Simulation summary

N replacing O in the TiN(001)/m-HfO$_{2}$(010)/TiN(001) stack with 3.7 additional O per square nanometre (distance to the outermost electrode plane 2.1 Å, interface 1, neighbours: 2 Hf, 1 Ti, sheet density 9.4×10¹³ cm⁻²) was studied in HSE06 (remark: one site in one model; only its sign was checked against measurements), where its electron barrier shift (positive for an increase in effective work function) equals 0.11 eV.